First-principles data

PBEsol run on single In atom adsorbed on Si(111) with a monolayer of H (one atop each top-layer Si atom), unreacted with the surface (remark: the same calculation in r2SCAN+rVV10 missed its lab check) finished: energy required to remove the adatom from the surface to vacuum as a free atom = 1.09 eV
r²SCAN+rVV10 run on a single Cu adatom on bare β-Si3N4(0001), unreacted with the surface (remark: this method missed its lab check; the surface is metastable, as it has a lower form) finished: energy required to remove the adatom from the surface to vacuum as a free atom = 3.68 eV
RPBE run on Co/Ru(0001) (single adatom), unreacted with the surface (remark: the same calculation in r2SCAN+rVV10 missed its lab check) finished: energy required to remove the adatom from the surface to vacuum as a free atom = 3.54 eV
RPBE run on Ag/Mo(110) (single adatom), unreacted with the surface (remark: the same calculation in r2SCAN+rVV10 missed its lab check) finished: energy required to remove the adatom from the surface to vacuum as a free atom = 2.25 eV
HSE06+D3(BJ)//r²SCAN+rVV10 run on single Ir adatom on α-cristobalite SiO2(101) with 4.9 Si-H per nm², including any reaction with the surface (remark: the same calculation in r2SCAN+rVV10 missed its lab check; may include a change of the surface itself; it reacts with the surface, and a lower structure may well be missing) finished: energy required to remove the adatom from the surface to vacuum as a free atom = 3.29 eV
rev-vdW-DF2 run on a single Sn adatom on hydroxylated α-Al2O3(0001), with 15.3 bridging OH per nm², unreacted with the surface (remark: the same calculation in r2SCAN+rVV10 missed its lab check; the program warned about an electronic state) finished: energy required to remove the adatom from the surface to vacuum as a free atom = 1.25 eV
rev-vdW-DF2 run on Cu_1 on monolayer MoS2, unreacted with the surface (remark: the same calculation in r2SCAN+rVV10 missed its lab check) finished: energy required to remove the adatom from the surface to vacuum as a free atom = 1.40 eV
r²SCAN+rVV10 run on Rh/Cu(111) (single adatom), unreacted with the surface (remark: this method missed its lab check) finished: energy required to remove the adatom from the surface to vacuum as a free atom = 3.47 eV